Computed values

Ag3Au4Ga (I4/mmm) by r²SCAN -> density of states at the Fermi level 0.25 per eV per atom
Hf2Ti4Ga3C3 (C2/c) by r²SCAN -> density of states at the Fermi level 0.38 per eV per atom
AgCu2SiSe4 (I-42m) by r²SCAN -> density of states at the Fermi level 0.86 per eV per atom
NSc₂ (R3̄m, #166) by r²SCAN -> density of states at the Fermi level 0.47 per eV per atom
Y4AgGa12 (Im-3m) by r²SCAN -> density of states at the Fermi level 0.34 per eV per atom
MgS₃Y₂ (I4/mmm, #139) by r²SCAN -> density of states at the Fermi level 0.25 per eV per atom
Y8ZnAs3Te4 (R-3m) by r2SCAN+rVV10 -> density of states at the Fermi level 0.22 per eV per atom
In₃Ir₂Sr₂ (C2/m, #12) by r²SCAN -> density of states at the Fermi level 0.37 per eV per atom
CuLa₈Rh₅ (I4̄, #82) by r²SCAN -> density of states at the Fermi level 0.27 per eV per atom
HfCuB (Cmcm) by r²SCAN -> density of states at the Fermi level 0.23 per eV per atom
PtGa2Al (Cmcm) by r²SCAN -> density of states at the Fermi level 0.26 per eV per atom
Cu₆O₈Sc (Fm3̄m, #225) by r²SCAN -> density of states at the Fermi level 0.10 per eV per atom
Ge₂Ru₃SiY₃ (P6̄2m, #189) by r²SCAN -> density of states at the Fermi level 0.28 per eV per atom
Ca₄Rh (I4₁/amd, #141) by r²SCAN -> density of states at the Fermi level 0.54 per eV per atom
PdPt₂Sn₃Y₃ (P6̄2m, #189) by r²SCAN -> density of states at the Fermi level 0.31 per eV per atom
Co₃Yb (R3̄m, #166) by r²SCAN -> density of states at the Fermi level 1.02 per eV per atom
Am₂BaCoS₅ (I4/mcm, #140) by r²SCAN -> density of states at the Fermi level 0.76 per eV per atom
Rh₂Se₃ (R3̄c, #167) by r²SCAN -> density of states at the Fermi level 0.055 per eV per atom
Ir₄La₂Si₃Zn (P4̄m2, #115) by r²SCAN -> density of states at the Fermi level 0.62 per eV per atom
LaSi₄Zr₂ (Immm, #71) by r²SCAN -> density of states at the Fermi level 0.39 per eV per atom
Ba₂Ca₅Sr₄ (C2/m, #12) by r²SCAN -> density of states at the Fermi level 0.89 per eV per atom
Co₆DyGe₆ (P6/mmm, #191) by r²SCAN -> density of states at the Fermi level 0.23 per eV per atom
BSnTa₂ (P6₃/mmc, #194) by r²SCAN -> density of states at the Fermi level 0.48 per eV per atom
Ba₂Pd₂Sr (P4/mbm, #127) by r²SCAN -> density of states at the Fermi level 0.29 per eV per atom